Calculated properties

As2SeTe2, point defect Te(Se) (q = 0) in a sheet, supercell of 60 atoms by vdW-DF3-opt2 → ionization energy 5.12 eV